Computed values

Q: What does DFT-PBEsol give for Au2CuSn (C2/m) (at 0.5 GPa) (remark: doubtful)?
A: The mean distance between the gold site and the 3 closest atoms is 2.701 Å.